| Compound | Space group | System | Functional | Result |
|---|---|---|---|---|
| InSb2S4Cl | C2/m | two-dimensional structure, 1 layer | r2SCAN+D3(BJ) | avg. NN distance rNN 2.538 angstrom; height difference Δz between the highest and lowest atoms 4.735 angstrom; unit-cell edge length a 3.812 angstrom; unit-cell edge length b 17.54 angstrom |
| ordered HgS0.5Se0.5 | Cm | (010) slab, 10.6 Å film | PBEsol | avg. NN distance rNN 2.528 angstrom; film thickness (nucleus to nucleus) 8.957 angstrom; minimum nearest-neighbour distance 2.382 angstrom |